Formula	Symmetry	Case	Theory	Remark	Result
wurtzite BAs	P63mc	-	DFT-r2SCAN	-	magnetization M 0.00 μB/atom
Sr$_{2}$Sb$_{2}$O$_{2}$Se$_{3}$	C2/m	-	r²SCAN+rVV10	-	formation energy per atom -1.71 eV/atom
ThCr2Si2-type BaRh$_{2}$As$_{2}$	-	-	DFT-r2SCAN	-	atomic volume 21.4 Å³ per atom
LiMgIrAl	F$\bar{4}$3m	-	DFT-r2SCAN	-	density 7.20 g/cm^3; E$_{coh}$ 4.09 eV/atom; DOS(E$_{F}$) 0.31 per eV per atom
LiCu2P2	I4/mmm	element: Li	a learned potential, harmonic, on a structure that the potential relaxed and DFT didn't	-	minimum optical mode frequency at Γ from a machine-learning force field (MLFF, imaginary modes negative) 96 cm^-1; MLIP highest zone-center phonon frequency without the non-analytical correction 540 cm^-1; minimum phonon frequency over cell-doubling q-points with a machine-learned interatomic potential (negative values denote imaginary frequencies) 56 cm^-1; wavenumber of the largest imaginary mode from a machine-learned force field (written as negative, 0 if absent) 0 cm^-1; maximum phonon frequency (machine-learning potential) 540 cm^-1; average vibrational frequency calculated with a machine-learned force field 210 cm^-1
BaPd2P2	P4/mmm	-	DFT-PBEsol	-	ρ(300 K) for 8 nm × 8 nm wire 31.6 μΩ cm
UO2F2	R-3m	-	DFT-HSE06	-	calculated lowest direct bandgap 4.99 eV
Li$_{2}$MoO$_{3}$(TeO$_{3}$)	R3	-	DFT-r2SCAN	-	formation energy per atom -1.88 eV/atom
Na3O(NO2)	Cmm2	-	DFT-r2SCAN	-	formation energy per atom -1.09 eV/atom
Sc$_{2}$Be$_{3}$P$_{4}$	P6$_{3}$mc	temperature: 300	Boltzmann equation in PET-MAD, on a structure that the potential relaxed and DFT didn't	-	average lattice thermal conductivity at room temperature from the Boltzmann transport equation with a machine-learned potential 13.15 W m⁻¹ K⁻¹; largest eigenvalue of the κ$_{l}$ tensor at room temperature (MLIP + BTE) 16.93 W m⁻¹ K⁻¹; lowest directional lattice thermal conductivity at room temperature from the Boltzmann transport equation with a machine-learning interatomic potential 5.60 W m⁻¹ K⁻¹; ratio of maximum to minimum directional lattice thermal conductivity at room temperature from the Boltzmann transport equation with a machine learning interatomic potential 3.02; κ$_{L}$,avg (300 K, isotopically pure, BTE, MLIP) 13.15 W m⁻¹ K⁻¹; mode-averaged relative phonon linewidth ⟨Γ/ω⟩ (MLFF + BTE, 300 K) 0.9 %
HfZrAsI$_{2}$	P3m1	-	optB86b-vdW	-	density 7.26 g/cm^3; DOS(E$_{F}$) 0.30 per eV per atom
Hg2TaOF4	P-1	-	r²SCAN+rVV10 with independent particles and HSE06's gap, where absorption reaches 1 per μm	by direct transitions alone, 0.69 eV above the indirect gap	absorption onset (α = 1 μm⁻¹) 2.30 eV